We ran rev-vdW-DF2 on the reaction Ru(CO)2* → Ru(CO)* + CO* on Ru/Si-terminated CsCl-type RuSi(110) precovered with 8.2 SiCl per nm² (slab cell with a surface area of 0.97 nm²) (remark: this method missed its lab check on clean surfaces' barriers; the layer rearranges into a higher form than its reference, and a lower one may exist; the layer rearranges into a lower form than its reference; the layer has a lower arrangement that the search missed; the barrier may be too high, as the path starts above the reactants' lowest state; the surface itself rearranges; the search may have missed a lower arrangement of the layer; the layer is metastable; no saddle was found on the path) and found that its energy of the proposed path's top above the separately adsorbed products is 3.50 eV. When N2O* → N2* + O* on Mo(110) precovered with 1.8 CH2CHCHCH2/nm² (slab cell with a surface area of 1.12 nm²) is calculated with RPBE//rev-vdW-DF2 (remark: the layer has a lower arrangement that the search missed; the layer rearranges into a higher form than its reference, and a lower one may exist; no saddle, as the path falls straight to the products; the top lies below the separated reactants or products), the energy of the proposed path's top above the separately adsorbed products is 3.20 eV and the energy of the proposed path's top relative to the gas-phase reactant is -1.80 eV. When the reaction SiH2I2* → SiH2I* + I* on Si-terminated CoSi2(111) precovered with 4.0 (Cp) per nm² (1.49 nm² cell) is calculated with rev-vdW-DF2 (remark: this method missed its lab check on clean surfaces' barriers; the layer rearranges into a higher form than its reference, and a lower one may exist; the layer has a lower arrangement that the search missed; a lower path may have been missed; no saddle, and the path may rise further), the energy of the proposed path's top above the separately adsorbed products is 1.39 eV. We ran optB88-vdW//rev-vdW-DF2 on Al(CH3)2(ads) → Al(CH3)(ads) + CH3(ads) on CoAl(110) (Al/Co termination, Al precoverage 14.3 nm⁻²) (slab cell with a surface area of 0.91 nm²) (remark: the same calculation in rev-vdW-DF2 missed its lab check on clean surfaces' barriers; no saddle, as the path falls straight to the products) and found that its energy of the proposed path's top above the separately adsorbed products is 0.92 eV.